PBEsol on HSE06 geometries gives the F_C–Be_Si pair in 4H-CSi (4H polytype, charge 0, spin 1/2, on the hexagonal site of Si and the quasi-cubic site of C, about C1 symmetry, nucleus: Si with 4 C at 1.87 to 1.89 Å, 2.92 Å from the atom with the most spin) (remark: this charge is never the stable one) a spin density integrated over the atom's Voronoi cell of 0.027 electrons. PBEsol on HSE06 geometries gives Zr on Hf's site next to Zr on Hf's site in monoclinic HfO2 in P21/c (charge -1, spin 1/2, about C1 symmetry, nucleus: Zr with 7 O at 2.09 to 2.30 Å, part of the defect and with the most spin) a spin density integrated over the atom's Voronoi cell of 0.257 electrons.